{"compound": "hexagonal Pd3In(0001) surface", "space_group": "P63/mmc", "system": "d_slab = 11.3 Å", "method": "DFT-r2SCAN", "work function Φ [eV]": 4.75}
{"compound": "TaNbCo2", "space_group": "P21/m", "system": "(010) surface, 7.8 Å film", "method": "DFT-PBEsol", "work function Φ [eV]": 4.52}
{"compound": "monoclinic ZrVSnSe6", "space_group": "Cm", "system": "ultrathin sheet, 2-layer-thick film", "method": "r2SCAN+D3(BJ)", "remark": "doubtful", "work function Φ [eV]": 5.88}
{"compound": "tetragonal LaIr2In2(100) surface", "space_group": "I4/mmm", "system": "d_slab = 4.3 Å", "method": "DFT-PBEsol", "work function Φ [eV]": 3.87}
{"compound": "tetragonal Sr4IrAu(101) surface", "space_group": "P4/mmm", "system": "d_slab = 12.7 Å", "method": "DFT-r2SCAN", "work function Φ [eV]": 2.61}
{"compound": "LaPtAl", "space_group": "Pnma", "system": "(001) surface, 3.9 Å film", "method": "MS-PBEl", "work function Φ [eV]": 2.14}
{"compound": "ScHfSn", "space_group": "P4/nmm", "system": "(100) surface, 8.4 Å film", "method": "DFT-HSE06", "work function Φ [eV]": 3.81}
{"compound": "tetragonal Hf3Se2", "space_group": "I4/mmm", "system": "ultrathin sheet, 3-layer-thick film", "method": "MS0", "remark": "doubtful", "work function Φ [eV]": 3.90}
{"compound": "CrRh3", "space_group": "P63/mmc", "system": "(0001) surface, 4.2 Å film", "method": "DFT-PBEsol", "work function Φ [eV]": 5.05}
{"compound": "TiMnRuAl", "space_group": "F-43m", "system": "(110) surface, 8.4 Å film", "method": "DFT-PBEsol", "work function Φ [eV]": 4.62}
{"compound": "RuPt3", "system": "(110)-oriented slab, ~10 Å thick ({100} of the parent cubic lattice)", "method": "DFT-PBEsol", "work function Φ [eV]": 5.57}
{"compound": "tetragonal Ta5Rh4Pt(110) surface", "space_group": "P4/mmm", "system": "d_slab = 8.0 Å", "method": "DFT (LDA)", "work function Φ [eV]": 4.42}
{"compound": "TaSn", "space_group": "P213", "system": "(001) surface, 10.8 Å film", "method": "r2SCAN+SOC", "work function Φ [eV]": 4.12}
{"compound": "NiCuAl3", "system": "(11-20) film, about 8 Å thick, with Mg for the outermost Al", "method": "DFT-PBEsol", "work function Φ [eV]": 3.47}
{"compound": "orthorhombic CuSn2(100) surface", "space_group": "Pnma", "system": "d_slab = 5.3 Å", "method": "SG4", "work function Φ [eV]": 4.07}
{"compound": "rhombohedral Hf2ZrNbN3(11-20) surface", "space_group": "R3m", "system": "d_slab = 6.3 Å", "method": "BEEF-vdW", "work function Φ [eV]": 3.62}
{"compound": "hexagonal BaGeAs(11-20) surface", "space_group": "P-6m2", "system": "d_slab = 13.7 Å", "method": "DFT-r2SCAN", "work function Φ [eV]": 3.32}
{"compound": "tetragonal Ta3Mn(110) surface", "space_group": "P4/mmm", "system": "d_slab = 8.8 Å", "method": "DFT-r2SCAN", "work function Φ [eV]": 4.66}
{"compound": "tetragonal Ta3IrRh2(101) surface", "space_group": "P4/mmm", "system": "d_slab = 8.3 Å", "method": "DFT-r2SCAN", "work function Φ [eV]": 4.35}
{"compound": "tetragonal Pd4Cu5(110) surface", "space_group": "I4/mmm", "system": "d_slab = 5.7 Å", "method": "r2SCAN+rVV10", "work function Φ [eV]": 4.76}
{"compound": "Sc4SiPS2", "system": "(100) film, about 10 Å thick, with Lu for the outermost Sc", "method": "DFT-r2SCAN", "work function Φ [eV]": 3.46}
{"compound": "Hf2S3Te", "system": "arsenic at the tellurium position (As_{Te}) in a sheet, 1/6 substitution", "method": "DFT-PBEsol", "remark": "doubtful", "work function Φ [eV]": 5.34}
{"compound": "ScTe3", "system": "neutral tellurium-site vacancy (V_{Te}) (6-fold site) in a sheet, 32 atoms/cell", "method": "DFT-HSE06", "remark": "doubtful", "work function Φ [eV]": 4.92}
{"compound": "Ir2In3", "system": "(0001)-oriented slab, around 11 angstroms thick, outermost indium swapped out for gallium", "method": "optB88-vdW", "work function Φ [eV]": 5.03}